Simulation summary

zinc oxide (ZnO) (+0.5% uniaxial strain along [1-100]) was studied in PET-OMAD-S+D3(BJ) (machine-learned potential), where its energy relative to the unstrained cell equals 0.085 meV/atom and its uniaxial stress, positive in tension equals 0.500 GPa.
Within hybrid DFT (HSE06), HfZnGa2 in No. 12 is found to have a calculated band gap of 0.00 eV.
Within MACE-MPA-0 (machine-learned potential), YLaCu in No. 63 (remark: doubtful: it relaxed to a cell whose proportions differ from the given one's by over 8%) is found to have a volume of 27.5 Å³/atom.
Within SevenNet-l3i5 (machine-learned potential), ordered Mg0.5Cd0.5O in No. 15 (remark: without LO-TO splitting) is found to have a highest zone-center phonon frequency of 529 cm-1.
Measurements on unstrained HgSe (F-43m) find a band gap of 0.0 eV (zero-gap material). zinc blende mercury selenide in No. 216 (-2% biaxial strain in the (110) plane) was studied in hybrid DFT (HSE06), where its calculated band gap equals 0.00 eV.
MgSc2ZrO6 in No. 146 was studied in evGW0@r²SCAN, where its calculated band gap equals 7.01 eV.
MoN2F4 in No. 2 was studied in rVV10, where its bulk modulus equals 17 GPa.
Cs5HBrF3 in No. 8 was studied in hybrid DFT (HSE06), where its calculated band gap equals 4.44 eV.